DFT results

Compound	Symmetry	Functional	Result
Cu2KTe2	I4/mmm, no. 139	r2SCAN meta-GGA	phonon-limited resistivity at 300 K along the most conductive direction (r2SCAN) 25.16 μΩ·cm; r2SCAN electrical resistivity anisotropy ratio (max/min) 17.26; Ziman resistivity ρ_e-ph at T = 77 K (r²SCAN) 7.93 μΩ·cm; temperature coefficient of resistivity (TCR) due to electron-phonon scattering at 300 K, calculated with r2SCAN 0.343 % per K; Drude relaxation time at 300 K (r2SCAN) 13.5 fs; Drude plasma frequency calculated with r2SCAN 3.14 eV
Cs4P2Zn	R-3m, no. 166	r2SCAN+rVV10	magnetization M 0.0 Bohr magnetons per atom
CsH4Pd2	P4/mmm, no. 123	r2SCAN meta-GGA	enthalpy of formation -0.1 eV per atom
KNaNb2O6 (KNN)	R3, no. 146	DD-RSH-CAM with spin-orbit coupling	calculated bandgap energy 4.8 eV